- RhGe in Pnma, (001) surface, 6.5 Å film: DFT (PBEsol) specific surface energy 1.80 J m-2
- orthorhombic TaNb₂Si₆(001) in C222, 19.7 Å film: r2SCAN meta-GGA specific surface energy 2.38 J m-2
- rhombohedral Sc₄PdZnGa₂(112̄0) in R3̄m, 4.7 Å film: SevenNet-0 (machine-learned potential) specific surface energy 1.08 J m-2
- orthorhombic ordered Cd₀.₄Hg₀.₆Te(100) in Imm2, 6.9 Å film: HSE06 hybrid DFT specific surface energy 0.19 J m-2
- monoclinic BaCaNi(010) in P2₁/m, 6.2 Å film: r2SCAN meta-GGA specific surface energy 0.54 J m-2
- monoclinic MnPt₆Ni₅(001) in P2/m, 6.5 Å film: PBEsol+SOC specific surface energy 1.99 J m-2
- trigonal SrMgZn₂Si₂(112̄0) in P3̄m1, 6.3 Å film: HSE06 hybrid DFT (remark: doubtful: it includes the strain energy of another functional's geometry) specific surface energy 0.87 J m-2
- orthorhombic BaPd₂Al(010) in Pmmn, 10.4 Å film: DFT (PBEsol) specific surface energy 1.11 J m-2
- trigonal RhCu₂(0001) in P3̄m1, 12.5 Å film: r2SCAN meta-GGA specific surface energy 1.84 J m-2
- tetragonal Ra₂MgF₆(100) in I4/mmm, 4.1 Å film: r2SCAN meta-GGA specific surface energy 0.47 J m-2
- tetragonal LaPdGe₂Si(100) in I4mm, 8.9 Å film: r2SCAN+D3(BJ)-ATM specific surface energy 1.06 J m-2
- beta-cristobalite-type GeO₂(110) in I4̄2d, 7.2 Å film: DFT (PBEsol) specific surface energy 1.51 J m-2